- CoCu3 (space group I4/mmm): LDA volume 11 Å³/atom
- BaSrZr2O6 (space group R3m), at 5 GPa: BLYP computed smallest direct gap 3.505 eV
- CePt2Zn3 (space group P6/mmm): MS-B86bl density of states within about 0.4 eV of the Fermi level 1.055 states/eV per atom, spin polarisation near the Fermi level 51.44 %, largest spin moment on one atom 0.683 μB
- C10H10Au2Cl2N2O2 (space group P-1): rVV10 formation energy -0.2 eV/atom
- Ca5Se4Te (space group I4/m): GW (G0W0@r²SCAN) computed band gap 3.8 eV
- Zr2MoAu (space group P4/mmm): r2SCAN elastic constant C13 110.4 GPa, elastic constant C33 189.7 GPa, elastic constant C44 34.69 GPa, Poisson's ratio (Hill average) 0.373, longitudinal speed of sound in a polycrystal 4.432 km/s, transverse speed of sound in a polycrystal 1.994 km/s
- Sc4AgZn2Al (space group C2): BEEF-vdW (remark: doubtful: it includes the strain energy of another functional's geometry) energy relative to the R-3m order 0.107 meV/atom
- Ti3Rh (space group Cmcm): PBEsol bulk modulus 157 GPa
- B7As3Sb4 (space group R3): HSE06 computed smallest direct gap 2.674 eV
- C4H6O2Te2 (space group P-1): r²SCAN+D4 hole mass (harmonic mean over directions) 1.480 m_e
- PdAgZnGa (space group F-43m): r2SCAN density of states within about 0.2 eV of the Fermi level 0.274 states/eV per atom, mean Fermi velocity 12.15 10⁵ m/s, shear modulus (Hill average) 28.51 GPa, Young's modulus (Hill average) 79.74 GPa, elastic constant C11 142.2 GPa, elastic constant C12 125.6 GPa
- ZrCrIr6 (space group P4/mmm): MACE-MPA-0 (machine-learned potential) bulk modulus 295 GPa